Simulation summary

Compound	Symmetry	Method	Result	experiment
B2 LaIn	-	r²SCAN	scattering efficiency per unit path length and solid angle of the strongest Raman peak 0 ×10⁻⁹ per cm per sr; total Raman scattering efficiency S 0 ×10⁻⁹ per cm per sr	-
antiperovskite Ca3GeN	-	r²SCAN	scattering efficiency per unit path length and solid angle of the strongest Raman peak 0 ×10⁻⁹ per cm per sr; total Raman scattering efficiency S 0 ×10⁻⁹ per cm per sr	-
TiW3	P4/mmm	r²SCAN	scattering efficiency per unit path length and solid angle of the strongest Raman peak 0 ×10⁻⁹ per cm per sr; total Raman scattering efficiency S 0 ×10⁻⁹ per cm per sr	-
gamma′-Ni3Al	Pm-3m	r²SCAN	scattering efficiency per unit path length and solid angle of the strongest Raman peak 0 ×10⁻⁹ per cm per sr; total Raman scattering efficiency S 0 ×10⁻⁹ per cm per sr	-
CuAu-type NiPt	-	r²SCAN	scattering efficiency per unit path length and solid angle of the strongest Raman peak 0 ×10⁻⁹ per cm per sr; total Raman scattering efficiency S 0 ×10⁻⁹ per cm per sr	-
antiperovskite Mn3SnN	Pm-3m	r²SCAN	scattering efficiency per unit path length and solid angle of the strongest Raman peak 0 ×10⁻⁹ per cm per sr; total Raman scattering efficiency S 0 ×10⁻⁹ per cm per sr	-
VPt3	Pm-3m	r²SCAN	scattering efficiency per unit path length and solid angle of the strongest Raman peak 0 ×10⁻⁹ per cm per sr; total Raman scattering efficiency S 0 ×10⁻⁹ per cm per sr	-
cubic perovskite lanthanum aluminum oxide	-	r²SCAN	scattering efficiency per unit path length and solid angle of the strongest Raman peak 0 ×10⁻⁹ per cm per sr; total Raman scattering efficiency S 0 ×10⁻⁹ per cm per sr; average electronic contribution to the dielectric constant 4.45	LaAlO3 (phase not stated): electronic permittivity 4
infinite-layer CaCuO2	-	r²SCAN	scattering efficiency per unit path length and solid angle of the strongest Raman peak 0 ×10⁻⁹ per cm per sr; total Raman scattering efficiency S 0 ×10⁻⁹ per cm per sr	-